## Mg3Ag2Ga9 in Immm
PET-OMAD-S (machine-learned potential) results
ΔEf: -0.10 eV/atom